Computed values

Formula  Case  Functional  Lowest net atomic charge on F from Hirshfeld population analysis [e]  Maximum Hirshfeld atomic charge q_max(F) [e]  per-atom C Hirshfeld charge [e]  Lowest Hirshfeld spin population among the fluorine atoms  Highest fluorine atomic spin population (Hirshfeld)  Hirshfeld spin on each C
gaseous c-C5F10⁻  doublet, anion of: decafluorocyclopentane  ωB97X-D3(BJ)  -0.13  -0.12  0.05  0.03  0.05  0.11